Computed values

Crystal, Case, Functional, Remark, "Lowest segregation energy E_seg,min with respect to the most stable solute site in bulk Cu (negative if bound) [eV]"
Zn impurity in the coherent twin boundary (Σ3 [1-10](111) symmetric tilt) of FCC Cu, solute concentration per unit boundary area: 1.51 nm⁻², DFT-r2SCAN, this method missed its lab check; the solute's site lies off the boundary plane, 0.00